r2SCAN on r2SCAN+rVV10 geometries predicts that a C atom (bonded to 3 H and C; one of 4 alike) of gaseous diisopropylamine (HNiPr2) (single molecule in vacuum) has a ground-state partial charge on C from Bader analysis of -0.01 e and a q_Bader(C) with the core hole (hole charge included) of -1.11 e.
r2SCAN on r2SCAN+rVV10 geometries gives a C atom (bonded to O and 2 C; one of 2 alike) of intact adsorbed acetylacetone (enol) on amorphous Al2O3 surface with F at an areal density of 7.2 atoms/nm² (surface concentration Γ = 0.90 nm⁻²) (remark: one small patch, and a learned potential made the glass; the surface is metastable, as it has a lower form) a ground-state partial charge on C from Bader analysis of 0.74 e and a difference between the highest and lowest initial-state C 1s shifts of like atoms of 0.09 eV.
r2SCAN on r2SCAN+rVV10 geometries gives a C atom (bonded to 3 H and C) of intact adsorbed EtOH on adsorbate-free Ir(111) (surface concentration Γ = 0.98 nm⁻²) a ground-state partial charge on C from Bader analysis of 0.02 e, a q_Bader(C) with the core hole (hole charge included) of -1.12 e and a Bader electron gain ΔN of the adsorbate in response to core ionization (overestimates the transferred charge) of 0.30.
r2SCAN gives substitutional C on the In sublattice at an anti-phase boundary on (110) in InAs (indium monoarsenide) [F-43m, cubic] (after a lateral shift from the ideal structure, charge state +1) a QTAIM charge of C in the site adjacent to the fault plane of -0.93 e, a nearest-neighbour distance of C at the site closest to the fault plane of 2.089 Å, a Bader charge on C in the bulk-like region far from the fault of -0.80 e and a dNN(C) far from the fault of 2.107 Å.
r2SCAN on r2SCAN+rVV10 geometries gives a C atom (in C2H6Si; bonded to 3 H and Si, and to Ru of the surface) of the adsorbed product of the step SiMe3* → SiMe2* + Me* (earlier: SiMe3(NMe2) dissociates at its bond to NMe2) on adsorbate-free Ru(0001) (surface concentration Γ = 0.99 nm⁻²) (remark: the product may have lower forms) a ground-state partial charge on C from Bader analysis of -0.68 e, a q_Bader(C) with the core hole (hole charge included) of -1.38 e and a Bader electron gain ΔN of the adsorbate in response to core ionization (overestimates the transferred charge) of 0.76.
r2SCAN on r2SCAN+rVV10 geometries predicts that a C atom (bonded to 3 H and C; 4.0 Å above the adsorbate-free surface's top heavy atom) of intact adsorbed iPrOH on clean (110) surface of NiAl (surface concentration Γ = 1.08 nm⁻²) has a ground-state partial charge on C from Bader analysis of -0.01 e.
r2SCAN on r2SCAN+rVV10 geometries gives a C atom (bonded to H, 2 C and Ti; one of 10 alike) of gaseous dichlorobis(cyclopentadienyl)titanium (TiCp2Cl2) (single molecule in vacuum) a ground-state partial charge on C from Bader analysis of -0.16 e, a q_Bader(C) with the core hole (hole charge included) of -1.27 e and a difference between the highest and lowest initial-state C 1s shifts of like atoms of 0.30 eV.
r2SCAN on r2SCAN+rVV10 geometries gives a C atom (bonded to 3 H and C) of gaseous butylphosphonic acid (BuPO3H2) (single molecule in vacuum) a ground-state partial charge on C from Bader analysis of 0.11 e and a q_Bader(C) with the core hole (hole charge included) of -1.09 e.
r2SCAN on r2SCAN+rVV10 geometries gives a C atom (bonded to 3 H and C) of intact adsorbed acetic acid on clean (100) surface of TiN (surface concentration Γ = 0.86 nm⁻²) a ground-state partial charge on C from Bader analysis of 0.04 e.
r2SCAN on r2SCAN+rVV10 geometries gives a C atom (in C4H10Ga; bonded to 2 H, C and Ga, and to Ti of the surface) of reacted GaEt3 (split into C4H10Ga (on Si and Ti) and C2H5 (on Si and Ti)) on bare C54-TiSi2(001) (coverage 0.64 per nm²) (remark: the thin slab distorts; the surface is metastable, as it has a lower form; other products may be lower) a ground-state partial charge on C from Bader analysis of -0.35 e, a q_Bader(C) with the core hole (hole charge included) of -1.17 e and a Bader electron gain ΔN of the adsorbate in response to core ionization (overestimates the transferred charge) of 0.61.
r2SCAN on r2SCAN+rVV10 geometries predicts that a C atom (bonded to 2 H, C and P) of intact adsorbed BuPO3H2 on OH-terminated m-HfO2(-111) (terminal OH: 2.3 nm⁻², bridging OH: 2.3 nm⁻²) (surface concentration Γ = 0.76 nm⁻²) (remark: at best metastable, as a reacted form is lower) has a ground-state partial charge on C from Bader analysis of -0.61 e, a q_Bader(C) with the core hole (hole charge included) of -1.37 e and a Bader electron gain ΔN of the adsorbate in response to core ionization (overestimates the transferred charge) of 0.11.
r2SCAN on r2SCAN+rVV10 geometries gives a C atom (bonded to 2 O and C) of intact adsorbed acetic acid on adsorbate-free Rh(111) (surface concentration Γ = 1.01 nm⁻²) a ground-state partial charge on C from Bader analysis of 1.58 e, a q_Bader(C) with the core hole (hole charge included) of 0.36 e and a Bader electron gain ΔN of the adsorbate in response to core ionization (overestimates the transferred charge) of 0.90.
r2SCAN on r2SCAN+rVV10 geometries predicts that a C atom (bonded to 2 H, N and C; one of 2 alike) of gaseous (diethylamino)trimethylsilane (SiMe3(NEt2)) (single molecule in vacuum) has a ground-state partial charge on C from Bader analysis of 0.43 e, a q_Bader(C) with the core hole (hole charge included) of -0.71 e and a difference between the highest and lowest initial-state C 1s shifts of like atoms of 0.06 eV.
r2SCAN on r2SCAN+rVV10 geometries gives a C atom (bonded to 3 H and C) of intact adsorbed BuOH on 0.5 ML O(3-fold hollow)/Mo(110)-(2×1) (surface concentration Γ = 0.89 nm⁻²) (remark: the hole is probably overscreened in this small cell) a q_Bader(C) with the core hole (hole charge included) of -1.12 e and a Bader electron gain ΔN of the adsorbate in response to core ionization (overestimates the transferred charge) of 0.21.
r2SCAN on r2SCAN+rVV10 geometries gives a C atom (in C2H5S; bonded to 2 H, C and S) of reacted EtSH (split into C2H5S (on In) and H (on O)) on C-type (bixbyite) In2O3(111) without adsorbates (surface concentration Γ = 0.56 nm⁻²) (remark: other products may be lower) a ground-state partial charge on C from Bader analysis of -0.08 e, a q_Bader(C) with the core hole (hole charge included) of -1.05 e and a Bader electron gain ΔN of the adsorbate in response to core ionization (overestimates the transferred charge) of 0.24.
r2SCAN on r2SCAN+rVV10 geometries predicts that a C atom (in C2H5; bonded to 2 H and C, and to Si of the surface) of reacted ZnEt2 (split into C2H5Zn (on Ge) and C2H5 (on Si)) on Si0.5Ge0.5(100)(2×1) surface with one hydrogen atom bonded to each end of every dimer (surface concentration Γ = 0.82 nm⁻²) (remark: one random arrangement of the alloy; other products may be lower) has a ground-state partial charge on C from Bader analysis of -0.67 e, a q_Bader(C) with the core hole (hole charge included) of -1.39 e and a Bader electron gain ΔN of the adsorbate in response to core ionization (overestimates the transferred charge) of 0.30.
r2SCAN on r2SCAN+rVV10 geometries gives a C atom (in C5H8O2; bonded to O and 3 C; C-O 1.42 Å, C-C 1.49 to 1.52 Å) of reacted acetylacetone (enol) (turned into C6H11O2 (with CH3 from the slab, on Si)) on CH3-terminated amorphous SiO2 (4.1 Si-CH3 nm⁻²) (surface concentration Γ = 0.69 nm⁻²) (remark: one small patch, and a learned potential made the glass; other products may be lower) a ground-state partial charge on C from Bader analysis of 0.45 e, a q_Bader(C) with the core hole (hole charge included) of -0.54 e and a Bader electron gain ΔN of the adsorbate in response to core ionization (overestimates the transferred charge) of 0.26.
r2SCAN on r2SCAN+rVV10 geometries predicts that a C atom (in C8H13Pt; bonded to 3 C and Pt) of reacted Pt(MeCp)Me3 (split into C8H13Pt (on Si) and CH3 (on Si)) on bare NiSi (010) substrate (Pnma axes, b < a, c) (surface concentration Γ = 0.89 nm⁻²) (remark: the thin slab distorts; the surface is metastable, as it has a lower form; other products may be lower; a charge-transfer final state, so the main line may lie higher) has a q_Bader(C) with the core hole (hole charge included) of -1.21 e and a Bader electron gain ΔN of the adsorbate in response to core ionization (overestimates the transferred charge) of 0.66.
r2SCAN on r2SCAN+rVV10 geometries predicts that a C atom (in CH3AlCl; bonded to 3 H and Al) of reacted AlMe2Cl (split into CH3AlClF (with F from the slab, on F) and CH3 (on Si)) on Si(100)-(2×1), with one F on each dimer atom (coverage 0.85 per nm²) (remark: other products may be lower) has a ground-state partial charge on C from Bader analysis of -0.78 e, a q_Bader(C) with the core hole (hole charge included) of -1.40 e and a Bader electron gain ΔN of the adsorbate in response to core ionization (overestimates the transferred charge) of 0.13.
r2SCAN on r2SCAN+rVV10 geometries predicts that a C atom (bonded to 3 C and Ru; one of 3 alike) of intact adsorbed (2,4-dimethylpentadienyl)(ethylcyclopentadienyl)ruthenium on clean (110) surface of RuAl (surface concentration Γ = 1.00 nm⁻²) (remark: partly dissociated, with a bond stretched by over 18%) has a ground-state partial charge on C from Bader analysis of -0.03 e, a q_Bader(C) with the core hole (hole charge included) of -1.13 e, a Bader electron gain ΔN of the adsorbate in response to core ionization (overestimates the transferred charge) of 0.90 and a difference between the highest and lowest initial-state C 1s shifts of like atoms of 0.34 eV.
r2SCAN predicts that a pair made of C substituting for O and C substituting for O in beta-gallium sesquioxide [C2/m, monoclinic] (charge +2, on the O site with 3 Ga at 1.84 to 1.94 Å, atom: C with 1 C at 1.25 Å and 3 Ga at 2.01 to 2.31 Å, part of the defect) (remark: leaves out electrons in basins with no nucleus) has a ground-state q_Bader(C) of -0.11 e.
r2SCAN on r2SCAN+rVV10 geometries gives a C atom (bonded to 3 H and C; C-C 1.53 Å; one of 2 alike) of gaseous N,N'-diisopropylacetamidine (HiPr-amd) (isolated molecule) a ground-state partial charge on C from Bader analysis of 0.00 e, a q_Bader(C) with the core hole (hole charge included) of -1.08 e and a difference between the highest and lowest initial-state C 1s shifts of like atoms of 0.31 eV.
r2SCAN gives C on Si's site next to Mg on Si's site in β-Si3N4 [P63/m] (charge -2, atom: C with 3 N at 1.32 to 1.43 Å, part of the defect) a ground-state q_Bader(C) of 1.64 e.
r2SCAN gives interstitial O in 4H-carborundum (4H, q = 0, C site (4 × Si at 1.88–1.90 Å)) a mean Bader charge on 2 C atoms at 2.8 Å from the defect centre of -2.75 e, a mean Bader charge on 2 Si atoms at 2.8 Å from the defect centre of 2.71 e, a mean Bader charge on 2 C atoms at 3.2 Å from the defect centre of -2.72 e, a Bader charge on a single Si atom at 3.3 Å from the defect centre of 2.72 e, a Bader charge on a single C atom at 3.7 Å from the defect centre of -2.75 e and a Bader charge on a single Si atom at 4.0 Å from the defect centre of 2.77 e.
r2SCAN on r2SCAN+rVV10 geometries gives a C atom (in C5HF6O2; bonded to O and 2 C; one of 2 alike) of reacted hexafluoroacetylacetone (enol) (split into C5HF6O2 (on Zr) and H (on O)) on clean (-111)-oriented monoclinic ZrO2 surface (surface concentration Γ = 0.75 nm⁻²) (remark: other products may be lower) a ground-state partial charge on C from Bader analysis of 0.90 e.
r2SCAN on r2SCAN+rVV10 geometries gives a C atom (bonded to 3 H and Si; one of 3 alike) of intact adsorbed SiMe3Cl on adsorbate-free Cu(111) (surface concentration Γ = 1.14 nm⁻²) a ground-state partial charge on C from Bader analysis of -0.78 e and a difference between the highest and lowest initial-state C 1s shifts of like atoms of 0.16 eV.
r2SCAN on r2SCAN+rVV10 geometries predicts that a C atom (in C2H6Al; bonded to 3 H and Al; one of 2 alike) of reacted AlMe3 (split into C2H6Al (on O) and CH3 (on Ga)) on amorphous InGaZnO4 with 6.9 OH per nm² (coverage 0.86 per nm²) (remark: one small patch, and a learned potential made the glass; the surface is metastable, as it has a lower form; other products may be lower) has a ground-state partial charge on C from Bader analysis of -0.64 e, a q_Bader(C) with the core hole (hole charge included) of -1.35 e, a Bader electron gain ΔN of the adsorbate in response to core ionization (overestimates the transferred charge) of 0.13 and a difference between the highest and lowest initial-state C 1s shifts of like atoms of 0.23 eV.
r2SCAN on r2SCAN+rVV10 geometries predicts that a C atom (bonded to 3 H and N; one of 3 alike) of intact adsorbed NMe3 on adsorbate-free W(110) (surface concentration Γ = 0.88 nm⁻²) has a ground-state partial charge on C from Bader analysis of 0.29 e, a q_Bader(C) with the core hole (hole charge included) of -0.81 e and a Bader electron gain ΔN of the adsorbate in response to core ionization (overestimates the transferred charge) of 0.37.
r2SCAN on r2SCAN+rVV10 geometries predicts that a C atom (in C5H7O2; bonded to H and 2 C) of reacted acetylacetone (enol) (split into C5H7O2 (on Al and N) and H (on N)) on clean (10-10) surface of AlN (surface concentration Γ = 1.08 nm⁻²) (remark: other products may be lower) has a ground-state partial charge on C from Bader analysis of 0.09 e, a q_Bader(C) with the core hole (hole charge included) of -1.22 e and a Bader electron gain ΔN of the adsorbate in response to core ionization (overestimates the transferred charge) of 0.20.
r2SCAN on r2SCAN+rVV10 geometries gives a C atom (bonded to 3 H and C; one of 3 alike) of intact adsorbed tBuNH2 on pristine CoSi2(111) terminated by a complete Si–Co–Si triple layer (surface concentration Γ = 0.91 nm⁻²) (remark: the hole is probably overscreened in this small cell) a q_Bader(C) with the core hole (hole charge included) of -1.12 e and a Bader electron gain ΔN of the adsorbate in response to core ionization (overestimates the transferred charge) of 0.27.
r2SCAN on r2SCAN+rVV10 geometries predicts that a C atom (bonded to H and 2 C; C-C 1.35 to 1.46 Å; the lower in binding energy of 2 such) of gaseous 1-isopropylcyclopentadiene (iPrCpH) (single molecule in vacuum) has a ground-state partial charge on C from Bader analysis of 0.01 e and a q_Bader(C) with the core hole (hole charge included) of -1.23 e.
r2SCAN predicts that interstitial C (C_i) diffusion in TiSi (titanium monosilicide) [Pnma, orthorhombic] (highest saddle point along the three-dimensional migration path, C adjacent to 2 Ti and 3 Si) has a Bader charge on C of -2.14 e and a volume of the C atom's Bader basin of 12.5 Å3.